Simulation summary

Pt on Si's site with added H near the interface of SiO2 on Si0.75Ge0.25(001) strained to Si, 3.4 Å into the Si0.75Ge0.25 from interface 1
functional: r2SCAN
remark: one site in one model; not checked against measurements
binding energy (positive if bound) relative to interstitial H 8.3 Å into the Si0.75Ge0.25 (Fermi level at the VBM of Si0.75Ge0.25): 1.26 eV
binding energy (positive if bound) relative to interstitial H 8.3 Å into the Si0.75Ge0.25 (Fermi level at mid-gap of Si0.75Ge0.25): 1.68 eV
binding energy (positive if bound) relative to interstitial H 8.3 Å into the Si0.75Ge0.25 (Fermi level at the CBM of Si0.75Ge0.25): 1.49 eV